Computed values

We ran DFT (r2SCAN) on an AgGaSSe(110) slab (I212121) (top layer S, then AgGa, from the bulk band edges) and found that its ionization energy is 5.93 eV.

When a neutral O vacancy (V_O) in GeOZr3 (Cmcm) (O-rich) is calculated with DFT (r2SCAN), the unrelaxed formation energy is 5.83 eV and the change of net moment is 0.0 μB.

We ran DFT (r2SCAN) on an intermetallic SrAg2Al5(011) slab (Immm) (top layer half a layer of Sr, then Al) and found that its work function is 2.95 eV.

When a Pm-for-Na substitution (Pm_Na) in Ruddlesden–Popper NaNdO4Ti (P4/nmm) (in the growth that favours it most) is calculated with r²SCAN with HSE06 band edges (remark: further charges may be stable; The perfect crystal gains by a distortion that a defect or a carrier set off in another calculation, so it is probably unstable at 0 K, and these numbers are for the undistorted form), the formation energy with Fermi level in mid gap is -3.02 eV.

We ran r²SCAN with HSE06 band edges on a Ti vacancy (V_Ti) in O5S2Sm2Ti2 (I4/mmm) (in the growth that favours it most) and found that its formation energy with Fermi level at valence band top (charge 0) is 6.56 eV, its formation energy with Fermi level at valence band top (charge -3) is 7.51 eV and its formation energy with Fermi level at valence band top (charge -4) is 7.88 eV.

When a Mg vacancy (V_Mg) in ordered Mg0.8Zn0.2O (C2/m) (site 4i at 0.2 0 0.8) is calculated with r²SCAN with HSE06 band edges, the zero phonon line (electron capture at charge -1) is 3.75 eV, the relaxation energy (electron capture at charge -1) is 0.85 eV, the mean phonon energy (electron capture at charge -1) is 71 meV, the lower bound on the Huang Rhys factor (electron capture at charge -1) is 12.0, the classical barrier to nonradiative capture (electron capture at charge -1) is 2.46 eV and the emission peak if radiative (electron capture at charge -1) is 2.89 eV.

When the Sb–Al complex (Sb_Sn–Al_Sn) in rutile tin dioxide is calculated with hybrid DFT (HSE06), the binding energy (positive if they attract) (Fermi level at the valence band's top) is -0.16 eV, the binding energy (positive if they attract) (Fermi level at mid-gap) is 0.42 eV, the binding energy (positive if they attract) (Fermi level at the conduction band's bottom) is 0.42 eV and the binding energy (positive if they attract) (between neutral defects) is 2.51 eV.

When the (0001) facet of tantalum niobium gallium carbide TaNbGaC (P63mc) (top layer Ga, then Nb and, on the other side, top layer Ta, then C) is calculated with DFT (r2SCAN), the mean surface energy is 2.40 J/m² and the mean tensile surface stress averaged over directions is 1.3 N/m.

When the vacancy–P complex (V_Si–P_Si) in zinc-blende Si0.5Ge0.5 (F-43m) (an ordered alloy) is calculated with DFT (r2SCAN) (remark: P_Si–v_Si(+1) can rearrange into a lower defect; P_Si–v_Si can rearrange into a lower defect), the transition level above valence band (+1/0) is -0.01 eV.

We ran hybrid DFT (HSE06) on the (010) facet of Pb4Zr3TiO12 (PZT 75/25) (Cm) (top layer half a layer of Pb2Zr2O2, then O, from the bulk band edges) and found that its electron affinity is 1.52 eV.

When the (0001) facet of lanthanum tungsten oxide La6WO12 (R-3) (top layer 3 O, then 3 O and 3 La) is calculated with DFT (r2SCAN), the outer atoms move out from slab middle (O) is -0.16 Å.

When a vanadium vacancy (Vac_V) in scheelite-type lutetium orthovanadate is calculated with r²SCAN with HSE06 band edges (remark: further charges may be stable), the zero phonon line (hole capture at charge 0) is 2.14 eV, the relaxation energy (hole capture at charge 0) is 1.32 eV, the mean phonon energy (hole capture at charge 0) is 40 meV, the classical barrier to nonradiative capture (hole capture at charge 0) is 0.12 eV, the emission peak if radiative (hole capture at charge 0) is 0.81 eV and the emission width at 300 K (hole capture at charge 0) is 0.67 eV.